Ti(11-20)/monolayer MoSSe (Se side down) / r2SCAN+rVV10 (remark: the sheet didn't stay whole) / unrelaxed work of adhesion 3.78 J/m^2 / interlayer distance 2.06 Å / contact work function 3.33 eV / E_vac(with sheet) − E_vac(without sheet) 2.01 eV
RhTe2/monolayer WSi2N4 / r2SCAN+rVV10 / unrelaxed work of adhesion 0.286 J/m^2 / interlayer distance 3.52 Å / contact work function 5.19 eV / E_vac(with sheet) − E_vac(without sheet) -0.298 eV
PtTe2/monolayer WSe2 / r2SCAN+rVV10 / unrelaxed work of adhesion 0.282 J/m^2 / interlayer distance 3.55 Å / contact work function 4.41 eV / E_vac(with sheet) − E_vac(without sheet) -0.0440 eV
monolayer WSi2N4 on W(110) / r2SCAN+rVV10 / unrelaxed work of adhesion 0.429 J/m^2 / interlayer distance 3.42 Å / contact work function 4.90 eV / E_vac(with sheet) − E_vac(without sheet) -0.971 eV
monolayer InSe on VS2 / r2SCAN+rVV10 / unrelaxed work of adhesion 0.258 J/m^2 / interlayer distance 3.32 Å / contact work function 5.68 eV / E_vac(with sheet) − E_vac(without sheet) -0.258 eV
NbC(100)/monolayer MoTe2 / r2SCAN+rVV10 / unrelaxed work of adhesion 0.797 J/m^2 / interlayer distance 3.06 Å / contact work function 3.68 eV / E_vac(with sheet) − E_vac(without sheet) 0.244 eV
Sb(01-12)/monolayer MoS2 / r2SCAN+rVV10 / unrelaxed work of adhesion 0.357 J/m^2 / interlayer distance 3.34 Å / contact work function 4.18 eV / E_vac(with sheet) − E_vac(without sheet) 0.359 eV